1. sodium magnesium cadmium phosphide (NaMgCd3P3) [R-3m, no. 166]: DFT-r2SCAN net magnetic moment 0.00 μB/atom
2. rubidium mercury iodide (Rb2HgI4) [P21, no. 4]: r2SCAN+rVV10 net magnetic moment 0.00 μB/atom
3. SrCoPH [P4/nmm, no. 129]: DFT-r2SCAN (remark: the magnetic order is undecided) largest atomic moment 0.58 μB, magnetisation 0.10 T, size of the spin polarisation at Fermi level 35 %, lead of parallel spins over the best other order 0.0 meV per magnetic atom
4. Li6SbAs [I41/amd]: DFT-r2SCAN computed band gap 1.28 eV
5. NiAs-type TiAs [P63/mmc, no. 194]: r2SCAN+rVV10 net magnetic moment 0.00 μB/atom
6. manganese rhodium hydride (MnRhH2) [R-3m, no. 166]: DFT-r2SCAN density 7.88 g/cm³, cohesive energy 3.47 eV/atom, states at Fermi level 0.26 per eV per atom
7. LaThOF5 [P-6m2], element: F, temperature: 400, vacancies: 2: PET-MAD, by classical dynamics (remark: an upper limit) log10 of F's tracer diffusion coefficient (or its upper limit) at 400 K with 2% of its sites empty, in dynamics under a universal potential -7.36 cm²/s, log10 of F's ionic conductivity (or its upper limit) at 400 K with 2% of its sites empty, in dynamics under a universal potential -2.03 S/cm
8. ordered ZnTe0.5S0.5 [P-4m2, no. 115]: DD-RSH-CAM with spin-orbit coupling computed band gap 2.06 eV; vs experiment: ZnTe0.5S0.5 (alloy): band gap 2.36 eV
9. indium vanadium oxide (In2V2O7) [C2, no. 5]: r2SCAN+U computed band gap 0.50 eV
10. Eu-Lu-Al compound Eu2Lu4Al5 [I4/mmm, no. 139]: DFT-r2SCAN formation energy -0.35 eV/atom
11. calcium tantalum boride (CaTa2B6) [P6/mmm, no. 191]: DFT-PBE density 8.84 g/cm³, energy above competing phases 35 meV/atom, cohesive energy 6.75 eV/atom, states at Fermi level 0.12 per eV per atom
12. grimaldiite (CrO2H) [R-3m, no. 166], start: HSE06: spin-polarised G0W0 from HSE06 margin from the conduction edge up to the lowest empty d level by G0W0 from HSE06 0.00 eV